A complex of Ge substituting for Al and interstitial N in wurtzite aluminium nitride (P6_3mc) (defect charge -2, Cs point symmetry) was studied in PBEsol at r2SCAN's lattice, where its N-Ge bond distance at the defect site equals 1.778 Å.